First-principles data

Compound	Space group	Case	Method	Remark	Result
cubic Ta6SnGe	Pm-3, #200	As at the Ge position (As_Ge), 1 out of 4	PBEsol	doubtful	density of states within about 0.4 eV of the Fermi level 0.830 states/eV per atom
tetragonal GaAl2P3 (100)	I-4m2, #119	5.8 Å thick layer	PBEsol	-	mean distance to the nearest neighbour 2.340 Å; distance between the film's outermost nuclei 4.281 Å; shortest distance between two atoms 2.321 Å
rhombohedral TiMoC2	R-3m, #166	-	PBEsol	-	density of states within about 0.2 eV of the Fermi level 0.330 states/eV per atom; mean Fermi velocity 5.298 10⁵ m/s
rhombohedral InAlPAs	R3m, #160	neutral O interstitial (O_i), periodic cell with 28 atoms	HSE06@PBE	-	calculated widest gap near the Fermi level 1.382 eV; calculated gap between filled and empty levels 1.382 eV
RuAl	-	(110)-cut slab, ~11 Å thick, outermost Al replaced by Ta	PBE	-	work function 4.85 eV
HfSnZr2O8	-	free-standing 2D crystal	PBEsol	-	formation energy -2.85 eV per atom
monoclinic InSb3Se2Te4	Pm, #6	-	PET-OMat-S+D3(BJ) (machine-learned potential)	-	volume 29.2 Å³ per atom
tetragonal Ba2HfZrO6	P4/mmm, #123	neutral O vacancy (V_O) (next to 2 Zr), vs. pure elements, 30 atoms/cell	PBE	-	formation energy 6.51 eV
rhombohedral K2AlBZrO6	R3m, #160	-	r2SCAN	doubtful: it includes the strain energy of another functional's geometry	energy of mixing from K2B2ZrO6 and K2Al2ZrO6 in the R-3m structure 29.24 meV/atom
LiNbO3-type MnTiO3	-	Cr at the Mn position (Cr_Mn), 1 out of 8	PBEsol	-	net spin moment of the cell 1 μB; largest spin moment on one atom 3.732 μB
hexagonal ZrWC2 (11-20)	P-6m2, #187	6.1 Å thick layer	WC	doubtful	density of states within about 0.2 eV of the Fermi level 0.360 states/eV per atom
monoclinic NaLiTaNbO6	C2, #5	-	PBEsol	-	hole mass (harmonic mean over directions) 1.881 m_e
tetragonal Cs2SiCl2F4	I4/mmm, #139	-	r2SCAN	-	hole mass (harmonic mean over directions) 2.185 m_e
WTe2	-	Se substituting for Te in a sheet, 1 in 24	PBEsol	-	electron affinity 3.56 eV
monoclinic Mg4Zn3O7	C2/m, #12	neutral Zn vacancy (V_Zn) (site 2 of 2), periodic cell with 56 atoms	r2SCAN	-	mean outward shift of the defect site's first shell of neighbours 0.138 Å; largest shift of a host atom 0.168 Å
monoclinic Sc2TiSiO7	Cm, #8	-	revTPSS	doubtful	hole mass (harmonic mean over directions) 4.629 m_e